Calculated properties

With rVV10, we obtain for a 2D form of Bi2Se2Te (R3m) (1 layer thick) an energy of cleavage of 0.43 J m-2.